WFe₃₉Co₂Si₁₂As₄ in Cmm2, #35; r²SCAN; energy of formation: -0.16 eV/atom
Ac₂Al₉ in I4/mmm, #139; r²SCAN; energy of formation: -0.30 eV/atom